Compound  Space group  Case  Method  Result
Ba2LuPO6  Fm-3m  -  DFT (r2SCAN)  m_e* 0.42 m_0
niobium tetrafluoride (NbF4)  P2_1/c  cell parameters taken from VF4  PBEsol+DMFT  largest lasting magnetic moment of any d shell in the paramagnetic regime 0.948 Bohr magnetons; largest instantaneous d-shell moment m_inst 1.372 Bohr magnetons
Mg2SiSn  I4/mmm  -  hybrid DFT (HSE06)  calculated bandgap 0.00 eV
Hf2ZrS6  Cm  -1% uniaxial strain along [100]  DFT (PBEsol)  calculated bandgap 0.87 eV
MgZnIn4O8  F-43m  -2.25% strain along [111], no Poisson relaxation  vdW-DF-cx  calculated lowest direct bandgap 1.738 eV
CaPbTe2  R-3m  -  PET-OMat-S (machine-learned potential)  bulk modulus B_0 37 GPa
Ba2La4SO7  R3m  (0001) in-plane biaxial strain of +1.5%  DFT (PBEsol)  total energy per atom referenced to zero strain 4.306 meV per atom; average in-plane stress (tensile positive) 2.159 GPa
Li2ScTlS2Se2  P1  -  DFT (PBEsol)  E_form -1.05 eV per atom
AgIrZn2  I-4m2  -  PET-OMat-S (machine-learned potential)  elastic stiffness coefficient c44 18.83 GPa; ν_VRH 0.422
SrPbCdO2ICl  Cm  -  DFT (r2SCAN)  lowest zone-center optical phonon frequency (negative if imaginary) 51.08 1/cm
Ba2MgAl7  P-4m2  -  OFR2  mean atomic volume 23.8 Å3/atom
BaMgAg2V2O8  P-3  [1-100] axis strained uniaxially by +0.75%  DFT (PBEsol)  mean atomic volume 13.3 Å3/atom